With r2SCAN+D3(BJ), we obtain for a 2D sheet of InTe (R3m) (thickness of 2 layers) a valence band maximum below the vacuum level of 5.2 eV. With DFT (PBE), we obtain for β-Y2Si2O7 (110) (10.7 Å slab) a surface energy σ of 0.9 J m-2. Calculations on 2H-GaS with r2SCAN+D4 yield a calculated bandgap of 1.8 eV. In experiments on it, the band gap is 2.5 eV. With AM05, we obtain for MoCoNiCu (100) (I-4m2) (7.2 Å slab) a work function φ of 4.3 eV. With optB88-vdW, we obtain for a neutral Si vacancy in Ge3Si3N8 (R3) (28-atom cell) a net μ_spin per cell of 4 Bohr magnetons and a maximum atom-resolved spin moment of 0.708 Bohr magnetons. With r2SCAN+D3(BJ), we obtain for the (100) surface of ReGe2 (C2/m) (12.0 Å film) a work function φ of 4.7 eV. With r2SCAN meta-GGA, we obtain for LiMg2Ga (110) (Fm-3m) (6.9 Å slab) (remark: doubtful: it includes the strain energy of another functional's geometry) a surface energy σ of 0.7 J m-2. Calculations on a neutral Mn-on-Zn antisite defect in ZnMn2Se4 (I41/amd) (periodic cell with 28 atoms) with DFT (PBE) yield an electronic DOS in a window of about ±0.4 eV centered on the Fermi energy of 0.479 states/eV per atom, a spin polarization near the Fermi level of 52.26 %, a net μ_spin per cell of 36.58 Bohr magnetons and a maximum atom-resolved spin moment of 4.092 Bohr magnetons. Calculations on Al6As4SbP (Cm) with HSE06@PBE yield a calculated bandgap of 1.9 eV. With DFT (PBE), we obtain for a 2D sheet of ordered Sb2Se1.5S1.5 (remark: doubtful) a valence band maximum below the vacuum level of 5.3 eV. With PET-OMat-S+D3(BJ) (machine-learned potential), we obtain for ordered Cd0.5Hg0.5S (P3m1) an enthalpy of formation of -0.4 eV atom⁻¹. Calculations on the (11-20) surface of Mg2AsI (R3m) (4.5 Å film) with PET-OMat-S (machine-learned potential) yield a surface energy σ of 0.2 J m-2.